Calculated properties

Ga$_{4}$AuPt$_{2}$ [C2/m] / r2SCAN / mean Bader charge (Pt) -1.12 e / mean Bader charge (Au) -0.61 e / mean Bader charge (Ga) 0.71 e
FeNbAs [Pnma] / r2SCAN / mean Bader charge (Nb) 1.04 e / mean Bader charge (Fe) 0.21 e / mean Bader charge (As) -1.24 e
Na3IrCl7 [Cm] / r2SCAN+rVV10 / mean Bader charge (Na) 0.89 e / mean Bader charge (Ir) 1.25 e / mean Bader charge (Cl) -0.56 e
BiSr$_{4}$At$_{5}$ [C2/m] / r2SCAN+rVV10 / mean Bader charge (Sr) 1.47 e / mean Bader charge (Bi) -1.96 e / mean Bader charge (At) -0.78 e
PuLaTl$_{2}$S$_{4}$ [P2/m] / r2SCAN+rVV10 / mean Bader charge (Tl) 0.59 e / mean Bader charge (La) 1.90 e / mean Bader charge (Pu) 1.82 e / mean Bader charge (S) -1.23 e
Ir$_{2}$NbTi$_{5}$ [P$\bar{4}$m2] / r2SCAN / mean Bader charge (Ti) 1.04 e / mean Bader charge (Nb) 0.38 e / mean Bader charge (Ir) -2.79 e
Ti6Mn5Rh [Immm] / r2SCAN / mean Bader charge (Ti) 1.18 e / mean Bader charge (Mn) -1.03 e / mean Bader charge (Rh) -1.90 e
Ba5Sb2P [C2/c] / r2SCAN+rVV10 / mean Bader charge (Ba) 1.16 e / mean Bader charge (Sb) -1.94 e / mean Bader charge (P) -1.91 e
V6O11 [Cmcm] / r2SCAN+U / mean Bader charge (V) 2.13 e / mean Bader charge (O) -1.16 e
PdRbPS$_{4}$ [I4/mcm] / r2SCAN+rVV10 / mean Bader charge (Rb) 0.84 e / mean Bader charge (Pd) 0.39 e / mean Bader charge (P) 1.52 e / mean Bader charge (S) -0.69 e
AgCu$_{2}$PdSc$_{4}$ [R$\bar{3}$m] / r2SCAN / mean Bader charge (Sc) 1.54 e / mean Bader charge (Pd) -1.98 e / mean Bader charge (Cu) -1.31 e / mean Bader charge (Ag) -1.56 e
Ag2PtIn [P4/mmm] / r2SCAN / mean Bader charge (Ag) 0.01 e / mean Bader charge (Pt) -0.78 e / mean Bader charge (In) 0.76 e
potassium fluoroboratoberyllate (KBe$_{2}$(BO$_{3}$)F$_{2}$) [R$\bar{3}$c] / r2SCAN / mean Bader charge (K) 0.91 e / mean Bader charge (Be) 1.77 e / mean Bader charge (B) 2.43 e / mean Bader charge (O) -1.69 e / mean Bader charge (F) -0.90 e
C$_{10}$H$_{12}$N$_{2}$O$_{4}$Zn [P2/c] / r2SCAN+rVV10 / mean Bader charge (N) -1.17 e / mean Bader charge (H) 0.19 e / mean Bader charge (Zn) 1.28 e / mean Bader charge (C) 0.39 e / mean Bader charge (O) -1.26 e
Ag$_{4}$SF$_{4}$ [C2/m] / r2SCAN / mean Bader charge (Ag) 0.84 e / mean Bader charge (S) -0.44 e / mean Bader charge (F) -0.73 e
Bi$_{2}$Se$_{4}$Cl$_{7}$ [P$\bar{1}$] / r2SCAN+rVV10 / mean Bader charge (Bi) 1.75 e / mean Bader charge (Se) 0.19 e / mean Bader charge (Cl) -0.61 e
Gd$_{2}$Ba$_{3}$O$_{7}$ [I4/mmm] / r2SCAN / mean Bader charge (Ba) 1.57 e / mean Bader charge (Gd) 2.11 e / mean Bader charge (O) -1.28 e
AlZr$_{2}$Ge [P2$_{1}$/m] / r2SCAN / mean Bader charge (Zr) 1.23 e / mean Bader charge (Al) -0.30 e / mean Bader charge (Ge) -2.16 e
PaCa$_{2}$P$_{3}$ [C2/m] / r2SCAN / mean Bader charge (Ca) 1.46 e / mean Bader charge (Pa) 2.03 e / mean Bader charge (P) -1.65 e
InSnVF6 [P1] / r2SCAN+U+rVV10 / mean Bader charge (In) 0.97 e / mean Bader charge (Sn) 1.61 e / mean Bader charge (V) 2.10 e / mean Bader charge (F) -0.78 e
InZn$_{4}$Sr$_{2}$Ge$_{3}$ [P$\bar{4}$m2] / r2SCAN / mean Bader charge (Sr) 1.38 e / mean Bader charge (Zn) 0.00 e / mean Bader charge (In) -0.13 e / mean Bader charge (Ge) -0.87 e
AgSeF$_{6}$ [P312] / r2SCAN / mean Bader charge (Ag) 1.04 e / mean Bader charge (Se) 2.64 e / mean Bader charge (F) -0.61 e
AgPtBa$_{2}$ [P2$_{1}$/m] / r2SCAN / mean Bader charge (Ba) 1.18 e / mean Bader charge (Pt) -1.53 e / mean Bader charge (Ag) -0.82 e
Al$_{4}$PtNiSr$_{2}$ [Amm2] / r2SCAN / mean Bader charge (Sr) 1.33 e / mean Bader charge (Ni) -2.89 e / mean Bader charge (Pt) -3.73 e / mean Bader charge (Al) 0.99 e
ZnMoTi$_{2}$ [P4/mmm] / r2SCAN / mean Bader charge (Ti) 1.12 e / mean Bader charge (Mo) -1.19 e / mean Bader charge (Zn) -1.05 e
Sr2Au3Ge5 [Ibam] / r2SCAN / mean Bader charge (Sr) 1.45 e / mean Bader charge (Au) -0.89 e / mean Bader charge (Ge) -0.05 e
HfZrAu [I4mm] / r2SCAN / mean Bader charge (Au) -1.54 e
Rb2AgAuBr6 [I4/mmm] / r2SCAN+rVV10 / mean Bader charge (Rb) 0.88 e / mean Bader charge (Ag) 0.55 e / mean Bader charge (Au) 0.49 e / mean Bader charge (Br) -0.47 e
TlNBr [P21/c] / r2SCAN+rVV10 / mean Bader charge (Tl) 0.67 e / mean Bader charge (N) -0.02 e / mean Bader charge (Br) -0.65 e
C$_{14}$H$_{13}$ClO$_{4}$ [P$\bar{1}$] / r2SCAN+rVV10 / mean Bader charge (C) 0.29 e / mean Bader charge (H) 0.07 e / mean Bader charge (O) -1.18 e / mean Bader charge (Cl) -0.25 e
FeMnSb$_{6}$ [C2/m] / r2SCAN+rVV10 / mean Bader charge (Mn) 0.55 e / mean Bader charge (Fe) -0.08 e / mean Bader charge (Sb) -0.08 e
C$_{12}$H$_{13}$FO$_{4}$ [P2$_{1}$] / r2SCAN+rVV10 / mean Bader charge (C) 0.33 e / mean Bader charge (H) 0.11 e / mean Bader charge (O) -1.19 e / mean Bader charge (F) -0.69 e